Formula, Space group, Functional, Result, experiment
orthorhombic Mg3ZrO5, "Pmma, No. 51", r2SCAN, volumetric mass density 4.10 g/cm³; decomposition energy (negative if stable) 55 meV/atom; cohesive energy 5.96 eV/atom, -
orthorhombic Al2O(P2O7), "Imm2, No. 44", r2SCAN, volumetric mass density 1.74 g/cm³; decomposition energy (negative if stable) 108 meV/atom; cohesive energy 5.81 eV/atom, "Al2O(P2O7) (phase not stated): density 2.59 g/cm³ (298 K, hexagonal)"
triclinic Ag5SbPON, "P1, No. 1", r2SCAN+rVV10, volumetric mass density 7.88 g/cm³; decomposition energy (negative if stable) 48 meV/atom, -
LaBiSnS5, Pnma, r2SCAN+rVV10, volumetric mass density 5.75 g/cm³; decomposition energy (negative if stable) 43 meV/atom; cohesive energy 4.31 eV/atom, -
orthorhombic Ag2CoGe2Te5, "Pca2_1, No. 29", r2SCAN+rVV10, volumetric mass density 7.10 g/cm³; decomposition energy (negative if stable) 57 meV/atom; cohesive energy 3.25 eV/atom; DOS at EF 0.10 per eV per atom, -
Cu3In2Sb4, I4/mcm, r2SCAN+rVV10, volumetric mass density 8.09 g/cm³; decomposition energy (negative if stable) 246 meV/atom; cohesive energy 3.05 eV/atom; DOS at EF 0.40 per eV per atom, -
Sr3(BO3)2, R-3c, r2SCAN+rVV10, volumetric mass density 4.33 g/cm³; decomposition energy (negative if stable) -87 meV/atom; cohesive energy 6.38 eV/atom, -
CoFe2Sc2O7, P63mc, r2SCAN+U, volumetric mass density 4.51 g/cm³; decomposition energy (negative if stable) 43 meV/atom, -
monoclinic PtAu2MoO6, "P2_1/m, No. 11", r2SCAN, volumetric mass density 7.98 g/cm³; decomposition energy (negative if stable) 86 meV/atom; cohesive energy 4.47 eV/atom, -
Mn2Co12P7, P-6, r2SCAN, volumetric mass density 7.41 g/cm³; decomposition energy (negative if stable) -2 meV/atom; cohesive energy 4.65 eV/atom; DOS at EF 0.22 per eV per atom, -
trigonal HgReCl6, "P-31c, No. 163", r2SCAN+rVV10, volumetric mass density 4.71 g/cm³; decomposition energy (negative if stable) 6 meV/atom; cohesive energy 2.96 eV/atom, -
Mo5NiP2, C2, r2SCAN+rVV10, volumetric mass density 9.02 g/cm³; decomposition energy (negative if stable) 52 meV/atom; cohesive energy 5.61 eV/atom; DOS at EF 0.69 per eV per atom, -